DFT results

Compound	Case	Theory	Remark	Result
amorphous SiO<sub>2</sub> with 4.1 OH/nm²	reaction O-H* + GaCl3 → O-GaCl2* + HCl at a full inhibitor layer of (dimethylamino)trimethylsilane (bound by SiMe3(NMe2) + H* → SiC3H9* + C2H7N; 2.8 per nm²), less one molecule per cell,, 1.45 nm² cell, gas at 10 Pa	transition-state theory on ωB97M-V//r2SCAN+rVV10	not checked against measurements; one patch of a glass that a learned potential made; the slab has a lower form; with estimated vibrations	Arrhenius activation energy for reaction from the adsorbed state (250 °C) 0.91 eV; lg(k/s⁻¹) for the reaction starting from the adsorbed state, 250 °C 4.4; log10 of the backward rate constant (s⁻¹) at 250 °C 8.7; Arrhenius desorption energy E<sub>des</sub> of the gaseous product, T = 250 °C 0.33 eV; log10 of the desorption rate constant of the gaseous product in s⁻¹ at 250 °C 12.4; log10 of the reaction probability per impingement at T = 250 °C -2.6
clean Cu(111) surface	reaction [C2H3O2]* + Hf(OiPr)4 → OiPr* + [C2H3O2]Hf(OiPr)3* (Hf(OiPr)4 = tetraisopropoxohafnium) at a full inhibitor layer of acetic acid (bound by AcOH → C2H3O2* + ½ H2; 6.7 per nm²), 1.48 nm² cell, gas at 10 Pa	transition-state theory on r2SCAN+rVV10	not checked against measurements; a lower path may exist; with estimated vibrations	log10 A (s⁻¹), reaction from the adsorbed state, 250 °C 11.9; lg(k/s⁻¹) for the reaction starting from the adsorbed state, 250 °C -12.4